Simulation summary

In3GaPSb3 in #25, +2.25% biaxial strain in the (001) plane; PBEsol+D3; strain energy: 6.241 meV/atom; average in-plane stress (tensile positive): 1.383 GPa
EuGa2S2Se2 in #6, +1.5% biaxial strain in the (001) plane; PET-OMat-S (machine-learned potential); strain energy: 2.029 meV/atom; average in-plane stress (tensile positive): 0.825 GPa
SnSSe in P63mc, +1.6% biaxial strain in the (0001) plane, other dimensions held; PBE+D3(BJ); strain energy: 5.185 meV/atom; average in-plane stress (tensile positive): 2.138 GPa
Zr3CN in #148, -3% biaxial strain in the (0001) plane, other dimensions held; PET-OMat-S (machine-learned potential); strain energy: 37.57 meV/atom; average in-plane stress (tensile positive): -13.76 GPa
GaAlO3 in #148, -3% uniaxial strain along [11-20], other dimensions held; DFT-PBE; strain energy: 10.99 meV/atom; axial stress under uniaxial loading (tensile positive): -12.81 GPa
ordered Si0.5Ge0.5 in #53, +3% shear strain between [100] and [010]; MACE-MPA-0 (machine-learned potential); strain energy: 1.915 meV/atom; shearing stress (τ): 0.942 GPa
Bi2Sb4SeTe8 in #8, +4.5% biaxial strain in the (100) plane; r²SCAN+D3(BJ); strain energy: 15.80 meV/atom; average in-plane stress (tensile positive): 1.498 GPa
Ga4SbAs2P in #111, +2% biaxial strain in the (001) plane; DFT-PBE; strain energy: 5.789 meV/atom; average in-plane stress (tensile positive): 1.911 GPa